Calculated properties

Calculations on the B_Si defect at film site 11 of Si/a-Ti0.50Si0.50 interface sample 7 (coordination environment: 7 Ti, 2 Si) with r²SCAN (VASP, relaxed) yield a ΔE_seg (bulk reference) of -0.349 eV, a change in electron Schottky barrier height of -0.0166 eV and a volume expansion caused by the dopant of -7.97 Å3.
Calculations on the insertion of AlCl into the H3CH2Si–OH bond with CCSD(T) (PySCF, jul-cc-pV(D+d)Z) yield a complex binding energy of 34.40 kJ mol⁻¹, a barrier to insertion of 54.01 kJ mol⁻¹ and a product energy relative to separated reactants of -102.33 kJ mol⁻¹.